Simulation summary

crystal & symmetry & system & theory & median group speed of heat-carrying modes in the direction of poorest heat conduction [km s⁻¹] & median heat-carrier lifetime in the least thermally conductive direction [ps] \\
\hline
Cs1 Er1 S4 Si1 & P2$_{1}$2$_{1}$2$_{1}$ & temperature: 300 K & r²SCAN+rVV10 & 1.3 & 13 \\
Cr1 Ge1 Se3 & R$\bar{3}$ & temperature: 300 K & r²SCAN+rVV10 & 1.4 & 77 \\
γ-FeO(OH) & Cmc21 & at 300 K & r²SCAN+U+rVV10 & 2.3 & 24 \\
Co1 Pa1 S3 Tl1 & Cmcm & temperature: 300 K & r2SCAN meta-GGA & 1.3 & 21 \\